V_O–H complex with a single H in low-density a-InGaZnO<sub>4</sub> (density 5.53 g/cm³), charge -1, with H bonded to Ga at 1.69 Å, In at 1.99 Å, and 2.45 Å from the nearest O
functional: r2SCAN
remark: a learned potential made the glass; this method's wavenumbers just missed their lab check
highest harmonic wavenumber of H: 1445 cm-1
Bader charge of H: -0.50 e

a 5-atom Au cluster on TiN(111), with a full layer of O in the places of the next N, lowest heaped or upright form
functional: r2SCAN+rVV10
remark: an idealized termination
shortest Au-Au distance within the cluster: 2.57 Å
shortest distance to a surface O atom: 2.08 Å
net Bader charge on the cluster: 0.58 e
net Hirshfeld spin moment on the cluster: 0.0 μB
adhesion energy against the free cluster frozen in this shape (positive if bound): 2.51 eV